DFT results

Nb2W3Mo4 in P-3m1, +0.5% biaxial strain in the (0001) plane by HISS -> density of states within about 0.2 eV of the Fermi energy 0.272 states/eV per atom, E_strained − E_unstrained 1.077 meV/atom, average in-plane stress (σxx + σyy)/2 (tensile > 0) 2.214 GPa
WCo in Pmma, orthorhombic, +1.5% biaxial strain parallel to (001) by DFT-r2SCAN -> density of states within about 0.2 eV of the Fermi energy 0.825 states/eV per atom, Fermi-surface average of vF 3.873 10⁵ m/s, E_strained − E_unstrained 10.02 meV/atom, average in-plane stress (σxx + σyy)/2 (tensile > 0) 8.189 GPa
In5N2P2As in R3m, rhombohedral, +1.6% biaxial strain parallel to (0001) by DFT-HSE06 -> density of states within about 0.2 eV of the Fermi energy 0.055 states/eV per atom, E_strained − E_unstrained 5.004 meV/atom, average in-plane stress (σxx + σyy)/2 (tensile > 0) 2.259 GPa
TiTaSi2 in P2/m by AM05 -> density of states within about 0.2 eV of the Fermi energy 0.755 states/eV per atom, Fermi-surface average of vF 4.280 10⁵ m/s
PtTe in R-3m, rhombohedral, -0.8% biaxial strain parallel to (0001) by r2SCAN+D3(BJ) -> density of states within about 0.2 eV of the Fermi energy 0.439 states/eV per atom, Fermi-surface average of vF 8.329 10⁵ m/s, E_strained − E_unstrained 1.482 meV/atom, average in-plane stress (σxx + σyy)/2 (tensile > 0) -1.325 GPa
YRu2P2 in I4/mmm, +3.38% shear strain between [100] and [001] by r2SCAN-L -> density of states within about 0.2 eV of the Fermi energy 0.378 states/eV per atom
HfZr2O in Cmmm, orthorhombic by AM05 -> density of states within about 0.2 eV of the Fermi energy 0.419 states/eV per atom, Fermi-surface average of vF 4.362 10⁵ m/s
AuSnSb in P3m1, trigonal, at 3 GPa by vdW-DF-cx -> density of states within about 0.2 eV of the Fermi energy 0.431 states/eV per atom, Fermi-surface average of vF 11.50 10⁵ m/s
hexagonal WC in P-6m2, +1.5% biaxial strain in the (11-20) plane by OFR2 -> density of states within about 0.2 eV of the Fermi energy 0.139 states/eV per atom, E_strained − E_unstrained 12.17 meV/atom, average in-plane stress (σxx + σyy)/2 (tensile > 0) 12.83 GPa
ErPtBi in F-43m, cubic, +2% biaxial strain parallel to (001) by optB86b-vdW+U -> density of states within about 0.2 eV of the Fermi energy 1.068 states/eV per atom, Fermi-surface average of vF 0.375 10⁵ m/s, spin polarisation of the electronic states near the Fermi level -93.66 %, highest spin moment of any atom 2.993 Bohr magnetons
BaCrNiAs2 in I-4m2, tetragonal, at 8 GPa by optPBE-vdW -> density of states within about 0.2 eV of the Fermi energy 0.480 states/eV per atom, spin polarisation of the electronic states near the Fermi level 49.15 %, highest spin moment of any atom 2.137 Bohr magnetons
monoclinic BaBiO3 in C2/m by MS-PBEl -> density of states within about 0.2 eV of the Fermi energy 0.077 states/eV per atom
Mn5SSe3Te in R3m, rhombohedral by DFT-PBEsol (remark: not the ground state) -> density of states within about 0.2 eV of the Fermi energy 0.573 states/eV per atom, spin polarisation of the electronic states near the Fermi level -43.55 %, highest spin moment of any atom 4.323 Bohr magnetons
Fe2CoGe in F-43m by DFT-r2SCAN -> density of states within about 0.2 eV of the Fermi energy 0.673 states/eV per atom, Fermi-surface average of vF 3.667 10⁵ m/s, spin polarisation of the electronic states near the Fermi level -40.78 %, highest spin moment of any atom 2.856 Bohr magnetons
Ti3Ga in Pm-3n, cubic by DFT (LDA) -> density of states within about 0.2 eV of the Fermi energy 1.204 states/eV per atom
RhPt2Sn in P4/mmm, +2.4% uniaxial strain along [110] by optB88-vdW -> density of states within about 0.2 eV of the Fermi energy 0.666 states/eV per atom, Fermi-surface average of vF 2.852 10⁵ m/s
Ga3Al2N3As2 in R3m, rhombohedral by DFT (LDA) -> density of states within about 0.2 eV of the Fermi energy 0.126 states/eV per atom
LiTe2S in Cm, monoclinic by HISS -> density of states within about 0.2 eV of the Fermi energy 0.269 states/eV per atom, Fermi-surface average of vF 4.278 10⁵ m/s
TaW3Ru2 in Cmmm, orthorhombic by HISS -> density of states within about 0.2 eV of the Fermi energy 0.629 states/eV per atom
CaIrGe2 in R-3m by DFT-PBEsol -> density of states within about 0.2 eV of the Fermi energy 0.584 states/eV per atom, Fermi-surface average of vF 4.117 10⁵ m/s, GH 29.98 GPa, polycrystalline Young's modulus (Hill) 80.65 GPa, elastic stiffness coefficient c11 190.7 GPa, elastic stiffness coefficient c12 106.3 GPa
Cu2Si in Fm-3m by SCAN -> density of states within about 0.2 eV of the Fermi energy 0.348 states/eV per atom, Fermi-surface average of vF 11.15 10⁵ m/s
HfTaGe in Ima2, orthorhombic by DFT-r2SCAN -> density of states within about 0.2 eV of the Fermi energy 0.461 states/eV per atom, polarization-averaged intraband plasma energy 3.955 eV, direction-averaged ρλ 15.77 10⁻¹⁶ Ω m²
BaRh3B2 in P6/mmm, hexagonal by TM -> density of states within about 0.2 eV of the Fermi energy 0.314 states/eV per atom
LaTa2Ir2 in I4/mmm, tetragonal by vdW-DF2 -> density of states within about 0.2 eV of the Fermi energy 0.659 states/eV per atom